First-principles data

MS-B86bl gives intermetallic DyPtPb in F-43m, #216 (in the DyAuPb lattice) a calculated band-gap energy of 0.0 eV.

r2SCAN meta-GGA gives intermetallic MnFe<sub>2</sub>Al<sub>4</sub> in R-3m, #166 a calculated band-gap energy of 0.0 eV.

optB88-vdW predicts that WAlO4 in Cmmm (-0.75% biaxial strain in the (001) plane) has a calculated band-gap energy of 0.0 eV.

r2SCAN meta-GGA predicts that C<sub>4</sub>Mo<sub>2</sub>SiZr in P3m1, #156 (+1% biaxial strain in (11-20), no Poisson relaxation) has a calculated band-gap energy of 0.0 eV.